{"formula": "NaLi3Sr2Se4", "sg": "Cm, No. 8", "xc": "DFT (PBEsol)", "mean atomic volume [Å³ per atom]": 24}
{"formula": "PdNiAgIn2", "sg": "P3m1, No. 156", "xc": "DFT (r2SCAN)", "near-Fermi-level density of states (DOS, window half-width ≈ 0.2 eV) [states/eV per atom]": 0.518, "Drude plasma energy ħω_p averaged over directions [eV]": 6.397, "Drude plasma frequency for light polarized in the basal plane [eV]": 6.609, "intraband plasma frequency ω_p (E ∥ c) [eV]": 5.952, "orientationally averaged ρλ figure of merit [10⁻¹⁶ Ω m²]": 9.206, "product of resistivity and electron mean free path in the ab plane [10⁻¹⁶ Ω m²]": 9.115}
{"formula": "Ba2SrPbSe4", "sg": "P2/m, No. 10", "case": "(001) in-plane biaxial strain of +2.25%", "xc": "DFT (LDA)", "ΔE vs. the undeformed cell [meV atom⁻¹]": 6.435, "average in-plane stress (tensile positive) [GPa]": 1.427}
{"formula": "InAl3PSb3", "sg": "R3m, No. 160", "case": "-3% strain along [11-20], no Poisson relaxation", "xc": "DD-r2SCANH+SOC", "theoretical bandgap [eV]": 1.0}
{"formula": "Au3Sn2Pb", "sg": "R32, No. 155", "xc": "PET-OMat-S (machine-learned potential)", "mean atomic volume [Å³ per atom]": 25}
{"formula": "Ca2HfNbN4", "sg": "P2/m", "xc": "MACE-MPA-0 (machine-learned potential)", "K_0 [GPa]": 168}
{"formula": "Sn4S3Se3Te2", "sg": "P3m1, No. 156", "xc": "rVV10", "elastic stiffness c33 [GPa]": 33.21, "elastic stiffness c44 [GPa]": 10.32, "polycrystalline Poisson's ratio ν (Hill average)": 0.329}
{"formula": "Zn2HfO4", "sg": "C2/m, No. 12", "case": "(010) in-plane biaxial strain of +1%", "xc": "DFT (PBEsol)", "mean atomic volume [Å³ per atom]": 13}
{"formula": "UNI", "sg": "P4/nmm", "xc": "LDA+U", "maximum atom-resolved spin moment [μB]": 1.997}
{"formula": "Rh3CuIn4", "sg": "P4/mmm, No. 123", "xc": "MACE-MPA-0 (machine-learned potential)", "remark": "without LO-TO splitting", "highest phonon wavenumber at q = 0 (without LO–TO splitting) [cm⁻¹]": 169}
{"formula": "Cd4S2SeTe", "sg": "I-42m", "xc": "PET-MAD-S 1.6 (machine-learned potential)", "ΔE_f [eV per atom]": -0.7}
{"formula": "Sr2PdAl", "sg": "R3m", "xc": "DFT (r2SCAN)", "product of resistivity and electron mean free path in the ab plane [10⁻¹⁶ Ω m²]": 15.35, "ρ × λ parallel to the c axis [10⁻¹⁶ Ω m²]": 25.32}
{"formula": "LiCa2PO", "sg": "P4/mmm, No. 123", "xc": "DFT (PBEsol)", "K_0 [GPa]": 72}
{"formula": "ordered Ca0.8Sr0.2O", "sg": "I4/m, No. 87", "xc": "PET-MAD-S 1.6 (machine-learned potential)", "lowest ω_opt(Γ) (< 0 if imaginary) [cm⁻¹]": 164.7}
{"formula": "LuMoO4Cl", "sg": "P-1, No. 2", "case": "(001) in-plane biaxial strain of +2%", "xc": "DFT (PBEsol)", "lowest ω_opt(Γ) (< 0 if imaginary) [cm⁻¹]": 57.21, "⟨ε_∞⟩": 3.865, "directionally averaged long-wavelength refractive index": 1.966}
{"formula": "Ag2Te2Se", "sg": "C2/m, No. 12", "xc": "hybrid DFT (HSE06)", "theoretical bandgap [eV]": 0.0}
{"formula": "MgScIrSi", "sg": "F-43m, No. 216", "xc": "DFT (PBEsol)", "K_0 [GPa]": 147}
{"formula": "Y4CuZn", "sg": "P4/mmm, No. 123", "xc": "hybrid DFT (HSE06)", "remark": "without LO-TO splitting", "highest phonon wavenumber at q = 0 (without LO–TO splitting) [cm⁻¹]": 155}
{"formula": "Mg2Cd4S3Se3", "sg": "P3m1, No. 156", "xc": "PBEsol+D3", "mean atomic volume [Å³ per atom]": 25}
{"formula": "ErSeF", "sg": "P4/nmm, No. 129", "xc": "SevenNet-0 (machine-learned potential)", "remark": "without LO-TO splitting", "highest phonon wavenumber at q = 0 (without LO–TO splitting) [cm⁻¹]": 278}
{"formula": "Hf2ZrS2Se4", "sg": "C2/m, No. 12", "xc": "rVV10", "harmonic mean of the directional hole effective masses [m₀]": 0.511, "Voigt–Reuss–Hill shear modulus [GPa]": 23.32, "polycrystalline Young's modulus (Hill) [GPa]": 57.61, "polycrystalline Poisson's ratio ν (Hill average)": 0.235}
{"formula": "Nb3Cr", "sg": "Immm, No. 71", "xc": "MACE-MPA-0 (machine-learned potential)", "K_0 [GPa]": 198}
{"formula": "Ti2NbSb", "sg": "P4/mmm, No. 123", "xc": "rSCAN", "near-Fermi-level density of states (DOS, window half-width ≈ 0.2 eV) [states/eV per atom]": 0.731, "average Fermi velocity [10⁵ m/s]": 3.385}
{"formula": "β-cristobalite-type germanium dioxide", "sg": "I-42d, No. 122", "case": "-1.2% axial strain in the [001] direction", "xc": "r2SCAN-L", "theoretical bandgap [eV]": 3.9, "experiment": "unstrained GeO2 (rutile, P42/mnm): band gap 4.68 eV"}
{"formula": "Zr2PbO2", "sg": "I4/mmm", "xc": "DFT (r2SCAN)", "unit cell dimension a [angstrom]": 3.691, "unit-cell edge length c [angstrom]": 11.97, "theoretical density [g/cm3]": 8.582, "⟨d_NN⟩ [angstrom]": 2.378, "mean separation ⟨d⟩ between zirconium and its 4 closest neighbors [angstrom]": 2.173}
{"formula": "GaAl3P3Sb", "sg": "Pmm2, No. 25", "xc": "PET-OMAD-S (machine-learned potential)", "K_0 [GPa]": 72}
{"formula": "MgCdSTe", "sg": "P3m1", "xc": "hybrid DFT (HSE06)", "theoretical bandgap [eV]": 1.6}
{"formula": "In2SnTe2S3", "sg": "P1, No. 1", "xc": "PET-OMAD-S (machine-learned potential)", "ΔE_f [eV per atom]": -0.3}
{"formula": "CdYZn4", "sg": "P6/mmm, No. 191", "xc": "hybrid DFT (HSE06)", "lowest ω_opt(Γ) (< 0 if imaginary) [cm⁻¹]": 79.98}
{"formula": "CsKRb2Ag4Te4", "sg": "I4mm, No. 107", "xc": "DFT (PBEsol)", "K_0 [GPa]": 22}
{"formula": "PbHgS2", "sg": "P3m1, No. 156", "xc": "DFT (r2SCAN)", "mean atomic volume [Å³ per atom]": 30}
{"formula": "CaPbSe2", "sg": "P4/mmm", "xc": "hybrid DFT (HSE06)", "theoretical minimum direct energy gap [eV]": 1.104}